Calculated properties

Q: What does MACE-MPA-0 (machine-learned potential) give for HgMg<sub>3</sub>SeTe<sub>3</sub> [Amm2, No. 38]?
A: The volume is 33 Å³/atom.

Q: What does evGW0@r2SCAN give for ordered Sc<sub>0.5</sub>Al<sub>0.5</sub>N [P3m1, No. 156] (at p = 5 GPa)?
A: The calculated smallest direct gap is 4.956 eV.

Task: estimate the r2SCAN0 result for ScSbSe<sub>3</sub> [P2<sub>1</sub>/m, No. 11].
Answer: calculated smallest direct gap 2.181 eV

Task: estimate the OFR2 result for Co2FeSi [Fm-3m] (-2.4% uniaxial strain along [001]).
Answer: volume 11 Å³/atom

Q: What does DFT-PBEsol give for ScLaYAg [P4mm, No. 99]?
A: The density is 6.148 g/cm³, the mean distance to the nearest neighbour is 3.089 Å, the lattice constant a is 3.529 Å, the lattice constant c is 8.254 Å and the mean distance from the Sc site to its 13 nearest neighbours is 3.292 Å.

Q: What does hybrid DFT (HSE06) give for LiMoOsAl [F-43m, No. 216]?
A: The density of states within about 0.2 eV of the Fermi level is 0.055 states/eV per atom.

Task: estimate the hybrid DFT (HSE06) result for SnSiO4 [Cmmm] (+3% biaxial strain in the (010) plane, other dimensions held).
Answer: calculated band gap 3.2 eV

Q: What does r2SCAN+D3(BJ) give for YZrInGa [F-43m, No. 216]?
A: The formation energy is -0.4 eV/atom.

Q: What does DFT (r2SCAN) give for Zn<sub>2</sub>Hg<sub>2</sub>SSe<sub>2</sub>Te [Pmm2, No. 25]?
A: The highest zone-centre vibration of the computed cell is 248.4 cm⁻¹ and the energy of mixing from Hg4SSe2Te and Zn4SSe2Te in the Pmm2 structure is 19.80 meV/atom.

Q: What does hybrid DFT (HSE06) give for ordered Sn<sub>0.125</sub>Si<sub>0.875</sub>C [R3m, No. 160]?
A: The calculated smallest direct gap is 3.215 eV and the hole mass (harmonic mean over directions) is 0.580 m_e.

Q: What does hybrid DFT (HSE06) give for β-Co2As2O7 [C2/m] (at 5 GPa) (remark: without LO-TO splitting)?
A: The highest zone-center phonon is 1054 cm-1.

Task: estimate the optPBE-vdW result for Nb<sub>2</sub>AlSiGe [Imm2, No. 44].
Answer: calculated band gap 0.0 eV